DFT results

Task: estimate the WC result for TaGeSi [Cmmm].
Answer: density of states within about 0.2 eV of the Fermi level 0.286 states/eV per atom

Task: estimate the r2SCAN+rVV10 result for monoclinic MnTa2O6 [C2/m, no. 12].
Answer: net magnetic moment 0.56 μB/atom

Task: estimate the r2SCAN result for tetragonal Al2AsSb [P-4m2, no. 115] (ε_biax = -1.2% in the (001) plane).
Answer: volume 25.7 Å³/atom

Task: estimate the r2SCAN result for chalcopyrite CuInS2 [I-42d] (-3% biaxial strain in the (001) plane).
Answer: calculated smallest direct gap 0.361 eV
In the lab, unstrained CuInS2 (tetragonal, I-42d) shows a band gap of 1.5 eV (direct).

Task: estimate the rVV10 result for rhombohedral LiCdAs [R-3m, no. 166].
Answer: volume 22.5 Å³/atom

Task: estimate the rVV10 result for Ge5SnS5Te [P3m1] (-3.6% biaxial strain in the (0001) plane).
Answer: volume 24.5 Å³/atom

Task: estimate the PBEsol result for monoclinic RbCuSeTe2 [C2/c, no. 15].
Answer: calculated band gap 0.00 eV

Task: estimate the PBEsol result for rhombohedral La2CoSn [R3m, no. 160].
Answer: calculated band gap 0.00 eV